Calculated properties

formula & system & method & remark & increase in infrared intensity per cell (equivalent single line of the same height) [km/mol] \\
\hline
uncovered (110) face of molybdenum & gain peak (mostly the rock of CH3 bonded to C; the higher in wavenumber of 2 such) in the infrared difference spectrum (after less before, reacting groups only, field normal to the surface, 20 cm-1 line width) of the step AlMe2(OiPr) → AlMe(OiPr)* + Me*, simulation cell of 1.1 nm² & r2SCAN+rVV10 & not checked against measurements; the product may have lower forms & 14 \\
hydroxylated (001)-oriented monoclinic HfO$_2$ surface with 7.6 × 10¹⁴ bridging OH/cm² & gain peak (mostly the O-H stretch of weakly hydrogen-bonded OH bonded to two Hf; the lower in wavenumber of 2 such) in the infrared difference spectrum (after less before, reacting groups only, field normal to the surface, 20 cm-1 line width) of the step O-H* + (O)2HfCl2* → (O)3HfCl* + HCl (earlier: HfCl4 binds at O-H and loses Cl as HCl, then the grafted group loses Cl as HCl to another O-H; one surface proton had also moved), simulation cell of 1.1 nm² & r2SCAN+rVV10 & not checked against measurements; the product may have lower forms & 8.2 \\